{"formula": "α-cristobalite SiO2(101) with 4.9 single silanols per nm²", "case": "band of the O-H stretch of OH bonded to Si (one mode per cell) at the reacting site before the step O-SiMe3* + SiH2(NEt2)2 → O-SiH2(NEt2)* + SiMe3(NEt2) (earlier: SiMe3(NMe2) binds at O-H and loses NMe2 as HNMe2), 1.6 nm² cell", "xc": "PBEsol", "remark": "not checked against measurements; rough, from few k-points", "infrared intensity (per cell, summed over both in-plane directions) [km/mol]": 250}
{"formula": "clean (0001) surface of the β polymorph of Si₃N₄", "case": "band of the N-C stretch of CH3 bonded to N (mixed with the N-C stretch of CH2 bonded to C and N; the higher in wavenumber of 2 such; one mode per cell) at the reacting site after the step Hf(NEtMe)4 → Hf(NEtMe)3* + NEtMe*, 1.5 nm² cell", "xc": "rev-vdW-DF2", "remark": "not checked against measurements; the product may have lower forms", "infrared intensity (per cell, field normal to the surface) [km/mol]": 17}